[r²SCAN] MgIn5O8 (space group F-43m): r2SCAN electron-phonon resistivity at 300 K in the lowest-resistivity direction, including any SOC correction = 42.37 μΩ·cm
[r²SCAN] MgHg2Cd2Te5 (space group Cm), window: 120 400: Raman efficiency of the most intense line between 120 and 400 cm⁻¹ = 79.0 10⁻⁹ per cm and steradian, total Raman efficiency S_tot in the 120–400 cm⁻¹ window without LO lines = 699.8 10⁻⁹ per cm and steradian, integrated intensity of the strongest Raman peak between 120 and 400 cm⁻¹ relative to the whole spectrum = 4 %, frequency of the highest optical mode at q = 0 neglecting LO–TO splitting = 248 cm^-1
[r²SCAN] SrLaMnNbO6 (space group Pc): highest magnetic moment on any atom = 4.13 μ_B, saturation magnetisation μ_0M_s = 0.00 T, energetic preference for ferromagnetism over the lowest-lying alternative ordering = -12 meV per magnetic atom
[r2SCAN+rVV10] P4S3 (space group Pnma): modulus of elasticity in shear = 6 GPa, Young's modulus = 15 GPa